compound & space group & case & theory & remark & result \\
\hline
SnCuO$_{2}$ & P4mm, No. 99 & isolated sheet, 2L & PBE+D3(BJ) & - & mean nearest-neighbour distance 2.024 angstrom; thickness t measured between outermost atomic centres 5.923 angstrom; mean spacing of neighbouring layers 4.368 angstrom \\
ordered In$_{0.5}$Al$_{0.5}$As$_{0.5}$Sb$_{0.5}$ & Pm, No. 6 & - & PET-OMat-S+D3(BJ) (machine-learned potential) & - & enthalpy of formation -0.13 eV per atom \\
ordered W$_{0.5}$Mo$_{0.5}$Se$_{2}$ & - & isolated sheet & HSE06@PBE & - & electron affinity χ 3.27 eV \\
ordered PbTe$_{0.5}$Se$_{0.5}$ & P4/mmm, No. 123 & - & PET-OMat-S (machine-learned potential) & - & ΔH$_{mix}$ relative to PbSe (Fm-3m) and PbTe (Fm-3m) 26.43 meV/atom \\
TiHfCN(11-20) surface & R3m, No. 160 & 4.7 Å thick film & GGA-PBE & - & mean nearest-neighbour distance 2.104 angstrom; extent of the slab's atomic coordinates along the surface normal 3.242 angstrom; minimum nearest-neighbour distance 2.068 angstrom \\
SnSi$_{4}$C$_{3}$Ge$_{2}$ & P3m1, No. 156 & - & optB88-vdW & - & electronic density of states near the Fermi level (within about 0.4 eV) 0.122 states/eV per atom \\
ordered Sn$_{0.5}$Ge$_{0.5}$Se(11-20) surface & R3m, No. 160 & 8.2 Å thick film & r²SCAN & - & calculated E$_{gap}$ 1.06 eV \\
costibite (cobalt antimony sulfide) & - & (100) surface plane, 8.9 Å thick film & GGA-PBE & doubtful: it includes the strain energy of another functional's geometry & surface energy γ 1.06 J/m2 \\
ordered Sb$_{2}$Se$_{1.5}$Te$_{1.5}$ & Pm, No. 6 & - & LDA & - & electron band mass 0.24 m0 \\
4H-zinc sulfide & - & point defect $\mathrm{Ga_{Zn}}$ (site 2 of 2), +1.6% biaxial strain in the (0001) plane, 1/16 doping & HSEsol & doubtful: a missing or small moment may come from starting with too little spin, or none & net spin magnetisation per cell 0.000 μB; maximum atom-resolved spin moment 0.000 μB \\
ordered Ta$_{0.5}$Nb$_{0.5}$N(11-20) surface & P-6m2, No. 187 & 8.8 Å thick film & GGA-PBE & - & electronic density of states near the Fermi level (within about 0.2 eV) 0.472 states/eV per atom \\
Ga$_{3}$Al$_{2}$BAsSb$_{5}$ & P1, No. 1 & point defect $\mathrm{H_{i}}$[0], 24 atoms per supercell, pure elements as reference & GGA-PBE & doubtful: it includes the strain energy of another functional's geometry & E$_{f}$ 0.54 eV \\